Simulation summary

r2SCAN meta-GGA gives MnRuIrGe (F4̄3m, #216) a ⟨V_Bader⟩(Mn) of 9.3 Å^3, a ⟨V_Bader⟩(Ru) of 15.4 Å^3, a ⟨V_Bader⟩(Ir) of 18.0 Å^3 and a ⟨V_Bader⟩(Ge) of 11.9 Å^3.